Computed values

crystal	space group	system	functional	remark	result
an isolated pair of neutral Ag and Sb atoms	-	lowest electronic state found, head-on collision, by centre-of-mass energy	scalar-relativistic CCSD(T)	not checked against measurements	apsis of the collision at 1000 eV 0.720 angstrom
an isolated pair of neutral Cs and La atoms	-	lowest electronic state found	scalar-relativistic r2SCAN	-	energy gap between the two lowest electronic configurations found at 0.35 Å 0.15 eV; energy gap between the two lowest electronic configurations found at 0.4 Å 0.04 eV; energy gap between the two lowest electronic configurations found at 0.45 Å 0.72 eV; energy gap between the two lowest electronic configurations found at 0.7 Å 0.62 eV; energy gap between the two lowest electronic configurations found at 0.8 Å 0.30 eV; energy gap between the two lowest electronic configurations found at 0.9 Å 0.48 eV
second transition state in the aqueous cleavage of the Si-N bond of Si(NH2)3-NH2 (a cluster model of silicon nitride) by HF with acetic acid	-	3 further explicit waters, etchant at 1 mol/L, its parts already together, associative path; at this point: H transfer	ωB97M-V/SMD//B3LYP-D4	-	Wiberg bond order between the central Si and the leaving N 0.42; partial charge on the central Si from IAO population analysis 1.79 e; charge of the departing N atom in the intrinsic atomic orbital basis -0.78 e
polar orthorhombic (space group No. 29) HfO<sub>2</sub> with Zr on 75% of cation sites, the dopants arranged to fill adjacent cation planes normal to c in turn	-	stress-free, Zr24Hf8O64 cell, single domain, axis 1 the long one and 3 along the polarization as counted from fluorite	PBEsol	not checked against measurements	elastic constant C<sub>11</sub> 375 GPa; elastic constant C<sub>22</sub> 382 GPa; elastic constant C<sub>33</sub> 370 GPa; elastic constant C<sub>23</sub> 127 GPa; elastic constant C<sub>13</sub> 114 GPa; elastic constant C<sub>12</sub> 149 GPa
CCHCO* on CH<sub>3</sub>C-precovered Ir(111), 4.8 CH<sub>3</sub>C nm⁻²	-	1.03 nm² cell	r2SCAN+rVV10//rev-vdW-DF2	the same calculation in rev-vdW-DF2 missed its lab check on clean surfaces	formation energy relative to CH<sub>4</sub>(g), H<sub>2</sub>O(g) and H<sub>2</sub>(g) 4.12 eV; change in adsorption energy relative to the clean surface (positive = weaker binding) 0.26 eV
amorphous In2O3	-	In atom (neighbours O at 2.08, 2.09, 2.14, 2.18 and 2.20 Å; nearest metal In at 3.16 Å; 2.32 Å from the defect) at an O vacancy (charge +2; the missing O was bonded to 4 In; nearest metals In at 2.3 Å, In at 2.5 Å, In at 2.5 Å, In at 2.6 Å and In at 3.1 Å)	HSE06 on r2SCAN geometries	such values missed their lab check, which had only other elements; a learned potential made the glass	¹¹⁵In quadrupolar coupling constant C_Q -217 MHz; quadrupolar asymmetry parameter η<sub>Q</sub> 0.60
reaction Ru(chd)* → Ru(cyclo[CH2CHCHCHCHCH])* + H* on Ru(10-15)	-	chd: 1,3-cyclohexadiene	rev-vdW-DF2	-	C-H bond length in the transition state (breaking bond) 1.40 angstrom; ν‡ (magnitude of the imaginary frequency, fixed slab) 550 1/cm; net Bader charge on the adsorbate in the activated complex -0.21 e; zero-point energy contribution to the forward activation barrier -0.08 eV
NH3 adsorbed on hydroxylated wurtzite ZnO(10-10), with 3.0 terminal OH, 3.0 bridging OH and 3.0 H2O per nm²	-	coverage 0.75 per nm², intact	r2SCAN+rVV10	-	sum of the net atomic Bader charges over the adsorbate 0.07 e; adsorbate-induced shift of the vacuum level -0.25 eV
a-InGaZnO<sub>4</sub> (6.9 OH/nm²)	-	N atom (in a molecule with no bond to the surface; bonded to H and 2 Si; accepting an H bond from O, donating an H bond to O) of intact adsorbed SiMe3(NHSiMe3), coverage 0.86 per nm²	HSE06 ΔSCF on r2SCAN+rVV10 geometries	its lab check passed, but had no case like this; one small patch, and a learned potential made the glass; the surface is metastable, as it has a lower form	binding energy E<sub>b</sub> of the nitrogen 1s level with respect to the vacuum level of the surface without adsorbates (calibrated to one measured line) 402.62 eV
gaseous Rh(OMe)3	-	name: trimethoxorhodium	ωB97M-V without VV10//ωB97X-D3(BJ)	-	electric dipole moment 3.18 D
β-Si<sub>3</sub>N<sub>4</sub>	-	Sn incorporated on the Si sublattice, charge 0, atom: N with 3 Si at 1.75 to 1.76 Å, 3.0 Å from the defect	HSE06 ΔSCF on r2SCAN geometries	such values missed their lab check	ΔE<sub>B</sub>(N 1s) relative to the same site in the perfect lattice 0.25 eV; N 1s binding energy minus its site-averaged value in the defect-free lattice 0.35 eV
alpha-AlF<sub>3</sub>	-	Ru interstitial	r2SCAN with HSE06 band edges	a lower state may be missing; less sure for a partly filled d or f shell; an unsure finite-size correction; the host's gap may be too narrow	charge-state transition level (+2/+1) referenced to the VBM 4.66 eV; charge-state transition level (+2/+1) under the CBM 5.85 eV
Ge(111):H (1 H per top Ge)	-	etch step (*Ge)SiHF2 + HF(g) → *GeH + SiHF3(g) (HF breaking the last Si-Ge back bond), 1.25 nm² cell	r2SCAN+rVV10	-	interatomic distance between the newly bonded Ge and H atoms in the product 1.54 angstrom
O vacancy with extra NH, near the a-HfO<sub>2</sub>/a-In<sub>2</sub>O<sub>3</sub> interface	-	6.5 Å into the amorphous In2O3 from interface 1	HSE06	one site in one model; shallow levels aren't counted; the passivant doesn't stay bonded at the defect	stable charge state at the a-In<sub>2</sub>O<sub>3</sub> VBM 2 e; stable charge state at the CBM of amorphous In<sub>2</sub>O<sub>3</sub> 0.00 e
aqueous cleavage of the Si-O bond of Si(CH3)3-OSi(OH)3 (a cluster model of a silylated oxide or low-k film) by two HF	-	3 further explicit waters, etchant at 1 mol/L, its parts already together, direct path with no adduct	PBE0-D3(BJ)/SMD//B3LYP-D4	this method missed its lab check; the change with temperature is unreliable	log10(k<sub>Eyring</sub>/s⁻¹) per bond at 80 °C with 1 mol/L pre-associated etchant -3.1
3-atom Pd cluster on bare Ti-terminated TiN(111)	-	lowest form found, unreacted with the surface	RPBE	the same calculation in r2SCAN+rVV10 missed its lab check; the slab's magnetism may be an artefact	energy released per atom on forming the adsorbed cluster from free gas-phase atoms (positive if exothermic) 4.06 eV
cyclo-[CH(Si)CHCHCHCH] on Si-terminated CoSi<sub>2</sub>(111)	-	-	optB88-vdW//rev-vdW-DF2	the same calculation in rev-vdW-DF2 missed its lab check	formation energy relative to SiH<sub>4</sub>(g), CH<sub>4</sub>(g) and H<sub>2</sub>(g) 5.08 eV
the gas-phase ion-pair formation e⁻ + GeMe2(vinyl) → GeMe(vinyl)⁺ + CH3⁻ + e⁻	-	-	CCSD(T)//ωB97X-D3(BJ)	not checked against measurements	E<sub>th</sub> (thermochemical, 0 K) 9.89 eV
one Cu adatom on Cu(111) with substitutional Al at x = 0.25 in the first atomic layer	-	-	r2SCAN+rVV10	this method missed its lab check on metal adatoms; the added element's arrangement is assumed	E<sub>b</sub> of the adatom relative to the free atom (negative = bound) -3.188 eV
Si DB backed by three C atoms near the 4H-SiC(1-100)/SiO<sub>2</sub> interface	-	0.3 Å into the 4H-SiC from interface 2, total charge 0, reaction: Si• + H2 → Si-H + H	r2SCAN+rVV10	one path at one site in one model; a doubtful saddle; no saddle lies above both ends; the same calculation in HSE06 missed its lab check	forward activation energy 0.74 eV
a-SiO<sub>2</sub> (4.1 OH/nm²)	-	C atom (in C8H20HfO4; bonded to 3 H and C; C-C 1.52 Å; one of 3 alike) of reacted Hf(OEt)4 (split into C6H15HfO3 (on O) and C2H5O (on Si)), coverage 0.34 per nm²	HSE06 ΔSCF on r2SCAN+rVV10 geometries	not checked against measurements; one small patch, and a learned potential made the glass; the surface is metastable, as it has a lower form; other products may be lower	core-level C 1s binding-energy shift (relative to C bonded to 3 H and C in gaseous Hf(OEt)4) -0.68 eV
otherwise H-passivated Si(001)-(2×1) surface	-	loss peak (mostly the Si-H stretch of SiH2 bonded to two Si) in the infrared difference spectrum (after less before, reacting groups only, field normal to the surface, 20 cm-1 line width) of the step Cl* + H* → HCl(g) (with both atoms from the first of two neighbouring top atoms that aren't dimerised (SiH-Cl and SiH-H); each site atom also has an outer H), 2.4 nm² cell	r2SCAN+rVV10	the product may have lower forms	ω<sub>harm</sub> 2234 1/cm
monoclinic gallium oxide (Ga<sub>2</sub>O<sub>3</sub>)	C2/m	β-gallia-type structure, axes b < c < a, β = 104°, in shear on (100) along [010], other stresses relaxed	r2SCAN	-	linear-elastic shear modulus 104 GPa
cubic Rh	Fm-3m	A step (close-packed, with a square microfacet) on the (111) surface, unreconstructed, one layer high, from the vicinal (335) surface with terraces 8.5 Å wide	LDA on rescaled PBEsol geometries	the same calculation in r2SCAN+rVV10 missed its lab check	formation energy per step-edge period 592 meV; step line energy 222.9 meV/Å